DFT results

## Nb1 Ru3 Ta1 in Cmcm
DFT-PBEsol results
volume per atom: 15.3 Å³ per atom

## Bi2 Ca1 Mg2 in P-3m1, (0001) biaxial strain, ε = -1.5%
DFT-r2SCAN results
remark: without LO-TO splitting
maximum zone-center phonon frequency (no LO-TO splitting): 243 cm⁻¹